DFT results

crystal; symmetry; system; method; remark; result
β-Si3N4(0001) with 6.0 NH2 and 6.0 NH per nm²; -; "surface N atom (bonded to 2 H and Si, and to Ga of the adsorbate; donating an H bond to N; level with the adsorbate-free surface's top heavy atom) beside the adsorbed product of the step N-GaEt2* + NH3 → N-GaEt(NH2)* + C2H6 (earlier: GaEt3 binds at N-H and loses Et as C2H6), coverage 0.67 per nm²"; r2SCAN+rVV10; the product may have lower forms; "min. N-H bond distance 1.02 Å; distance from N to its farthest bonded H neighbor 1.03 Å; N–Si bond length 1.78 Å; distance from surface N to the bonded Ga atom of the adsorbate 2.07 Å; hydrogen-bond distance from the donated H to the N acceptor 1.98 Å"
α-cristobalite SiO2(101) with 4.9 single silanols per nm²; -; "band of the O-C stretch of CH3 bonded to O (mixed with the skeletal bend at Si bonded to C and three O; 2 modes per cell) at the reacting site after the step O-H* + Si(nPr)(OMe)3 → O-Si(nPr)(OMe)2* + MeOH, 1.6 nm² cell"; r2SCAN+rVV10; "such values missed their lab check in r2SCAN+rVV10; the product may have lower forms"; "harmonic vibrational frequency (intensity-weighted average) 1090 1/cm; harmonic wavenumber ν̃ of the deuterated analogue (D instead of H) 1099 1/cm"
bare Cu(111); -; "reaction [C5H4N]* + HfI4 → I* + [C5H4N]HfI3* at a full inhibitor layer of pyridine (bound by pyridine → C5H4N* + ½ H2; 4.7 per nm²), less one molecule per cell,, 1.48 nm² cell, gas at 10 Pa"; transition-state theory on optB88-vdW//r2SCAN+rVV10; "not checked against measurements; a higher saddle may lie on the way; a product has no bond to the surface, and might desorb; the product can fall back, so it assumes a further step that takes 1 s; with estimated vibrations"; "log10 of the site-normalized net reaction rate in s⁻¹ at 150 °C, with competing channels neglected 4.0; log10 of the site-normalized net reaction rate in s⁻¹ at 250 °C, with competing channels neglected 3.2; log10 of the site-normalized net reaction rate in s⁻¹ at 350 °C, with competing channels neglected 0.4"
4H-SiC; -; tantalum substituting for carbon (Ta_{C}), 4H phase, Ta displaced from the quasi-cubic C site on relaxation, +1 charge state, 1×10²⁰ defects per cm³, without phonon-electron scattering; r2SCAN + T-matrix and Boltzmann transport; "this method missed its lab check on dopants that give free carriers; the defect's scattering is probably a little low"; "κL (⊥ c, 300 K) 104 W/mK; lattice contribution to the thermal conductivity in the c direction at 300 K 95.7 W/mK"
reaction Ir(EtCp)(chd)* → Ir(cyclo[CH2CHCHCHCHCH])(EtCp)* + H* on Ir(111) precovered with 7.4 O per nm²; -; 1.61 nm² cell, chd: 1,3-cyclohexadiene; harmonic transition-state theory on optB88-vdW//rev-vdW-DF2; "the same calculation in rev-vdW-DF2 missed its lab check on clean surfaces' barriers; includes a transfer of charge that depends on the cell, and is probably overstated; an adsorbed state may be short-lived; may be too fast, as any rise to the separated fragments isn't counted"; "log10 k_fwd (s⁻¹) at 200 °C 7.5; log10 k_fwd (s⁻¹) at 300 °C 8.3; log10 k_fwd (s⁻¹) at 400 °C 9.0"
gaseous [GaI3]2; -; name: gallium triiodide dimer; binary-encounter-Bethe (BEB) theory on Hartree-Fock orbitals with an ωB97M-V threshold; not checked against measurements; "Maxwell-averaged electron ionisation rate coefficient ⟨σv⟩ at Te = 2 eV 1.5e-15 m³/s; Maxwell-averaged electron ionisation rate coefficient ⟨σv⟩ at Te = 3 eV 1.1e-14 m³/s; Maxwell-averaged electron ionisation rate coefficient ⟨σv⟩ at Te = 5 eV 6.6e-14 m³/s; Maxwell-averaged electron ionisation rate coefficient ⟨σv⟩ at Te = 10 eV 3e-13 m³/s"
Ga-Zn-O in the amorphous phase (Ga:Zn at. ratio 1:5); -; Zn atom (bonded to 4 O at 1.93 to 1.97 Å), pristine, quenched model 2; DFT (r2SCAN); "such values missed their lab check; a learned potential made the glass"; "⁶⁷Zn quadrupolar coupling constant C_Q -6.6 MHz; asymmetry parameter η of the electric field gradient tensor 0.31"
cyclic C(CH2CH3)CH2CH2CHCHCH adsorbed on the Mo(321) surface; -; -; RPBE//rev-vdW-DF2; the same calculation in rev-vdW-DF2 missed its lab check; "adsorption energy (negative values indicate binding) -1.15 eV; formation energy ΔEf with respect to gaseous CH4 and H2 7.55 eV"
Nb3Al2C; P4132; -; DFT (r2SCAN); -; unit-cell parameter a 7.096 Å
L21 Ni2ScAl; -; orientation-averaged, single crystal, diffuse surface scattering (p = 0); RPBE + a Boltzmann size-effect model; "not checked against measurements; its bulk resistivity comes from a calculation that missed its lab check"; "ρ_film (5 nm, 295 K) 24.6 μΩ-cm; ρ_film (10 nm, 295 K) 19.1 μΩ-cm; ρ_film (20 nm, 295 K) 16.4 μΩ-cm; ρ_film (50 nm, 295 K) 14.9 μΩ-cm"
gas-phase reaction W2O4Cl4 → 2 WO2Cl2; -; -; ωB97M(2)//PBE0-D3(BJ); not checked against measurements; enthalpy change of dissociation at 298 K 48.8 kJ mol⁻¹
a-HfO2 functionalized with OH at 6.7 groups/nm²; -; "O atom (bonded to H and C, and to Hf of the surface; donating an H bond to O) of intact adsorbed MeOH, at a coverage of 0.84/nm²"; r2SCAN on r2SCAN+rVV10 geometries; one small patch, and a learned potential made the glass; "Bader charge on O in the ground state -1.26 e; final-state Bader charge of O, including the core-hole charge -0.78 e; ΔN_Bader of the adsorbate (core-hole state minus ground state, overestimates charge transfer) 0.20"
Si0.5Ge0.5(100)-(2×1), with one Cl on each dimer atom; -; reaction Ge2H6 → GeH2(GeH3)* + H*, 1.22 nm² cell; ωB97M-V//r2SCAN+rVV10; "r2SCAN+rVV10 missed its lab check on barriers; a lower, reacted state exists; one random arrangement of the alloy"; transition-state energy relative to the adsorbed state 1.89 eV
a-InGaZnO4 obtained at a quenching rate of 270 K ps⁻¹; -; "Ga atom (bonded to 4 O; to 5 O without the defect; 3.95 Å from the defect) at an O vacancy holding one H (charge -1; as H on metal; the missing O was bonded to 2 In and 2 Ga; nearest metals Ga at 2.1 Å, In at 2.4 Å, Ga at 2.4 Å, In at 2.8 Å and In at 3.2 Å)"; DFT (r2SCAN); "not checked against measurements; a learned potential made the glass; it may ionize in a larger cell; metals trap two of the electrons, and in HSE06 such forms are almost never as stable as charge +1; includes a lasting rearrangement of the glass; without the cell's charged background, about 0.2 eV higher per unit of positive charge; with the core hole its sign may differ"; "ΔEB(Ga 1s, initial state) with respect to the pristine-film Ga average 0.14 eV; ΔEB(Ga 1s, initial state) with respect to the same site in the defect-free cell 0.20 eV"
polar orthorhombic (Pca21) ZrO2 with Y on 6.25% of the cation sites and compensating vacancies on 1.56% of the O sites; -; film orientation (111), biaxial strain +2%, one Zr30Y2O63 SQS, switching path: uniform, polar ↔ spacer layer swap; DFT (r2SCAN); "the same calculation in r2SCAN+rVV10 missed its lab check; real films switch at far lower fields"; "intrinsic coercive field from the maximum slope of the switching path, forward 4.6 MV/cm; Ec (intrinsic, max. path slope, backward) 2.6 MV/cm"
adsorbed O atom on the bare (110) surface of RuO2; -; surface coverage 0.85 /nm²; r2SCAN+rVV10; "may include a change of the slab's magnetic state; the slab's magnetism is unchecked; the slab's magnetism is probably much exaggerated"; "net Bader charge of the adsorbate -0.56 e; work function change upon adsorption 0.38 eV; absolute net spin population of the adsorbate from Hirshfeld analysis 0.42 Bohr magnetons"